First-principles data

When H2O adsorbed on a full inhibitor layer of iodoethane (bound by EtI → C2H5* + I*; 1.7 per nm²) on a-HfO$_2$ with a surface OH coverage of 6.7 per nm² (10 Pa gas pressure, 1.19 nm² cell) is calculated with transition-state theory on ωB97M-V//r²SCAN+rVV10 (remark: r2SCAN+rVV10 missed its lab check on layers' densities and losses; one patch of a glass that a learned potential made), the log10 of the equilibrium fractional coverage by the intact molecule, ignoring reactions (250 °C) is -4.6.
We ran transition-state theory on r²SCAN+rVV10 on methoxo(methyl)bis(methylcyclopentadienyl)hafnium adsorbed on a full inhibitor layer of butanethiol (bound by BuSH → C4H9S* + ½ H2; 6.1 per nm²), less one molecule per cell, on bare W(110) (1.48 nm² cell, gas at 10 Pa) (remark: not checked against measurements; the reference layer relaxed to a lower form; with estimated vibrations) and found that its log10 of the equilibrium fractional coverage by the intact molecule, ignoring reactions (250 °C) is -8.8.